{"formula": "La2ScAlO6", "sg": "No. 124", "xc": "vdW-DF-cx", "remark": "doubtful: it includes the strain energy of another functional's geometry", "energy relative to the I4/m order [meV/atom]": 19.21}
{"formula": "Pb2ZrTiO6", "sg": "P4/mbm", "xc": "LDA+U", "remark": "doubtful: it includes the strain energy of another functional's geometry", "energy relative to the I4/m order [meV/atom]": 6.271}
{"formula": "ordered SrHf0.5Zr0.5O3", "sg": "No. 124", "xc": "PBEsol", "remark": "doubtful: it includes the strain energy of another functional's geometry", "energy relative to the I4/m order [meV/atom]": 0.335}
{"formula": "Sr2ZrTiO6", "sg": "P4/mcc", "xc": "PBE+D2", "remark": "doubtful: it includes the strain energy of another functional's geometry", "energy relative to the I4/m order [meV/atom]": 13.01}
{"formula": "Sr2GaTaO6 (strontium gallium tantalate)", "sg": "No. 127", "xc": "SevenNet-l3i5 (machine-learned potential)", "energy relative to the I4/m order [meV/atom]": 20.34}
{"formula": "Sr2RuSnO6", "sg": "No. 127", "xc": "TPSS", "remark": "doubtful: it includes the strain energy of another functional's geometry", "energy relative to the I4/m order [meV/atom]": -31.80}
{"formula": "Sr2TiSnO6", "sg": "No. 127", "xc": "PBEsol", "energy relative to the I4/m order [meV/atom]": -1.967}
{"formula": "Sr2HfTiO6", "sg": "P4/mcc", "xc": "PBE+U", "remark": "doubtful: it includes the strain energy of another functional's geometry", "energy relative to the I4/m order [meV/atom]": 7.096}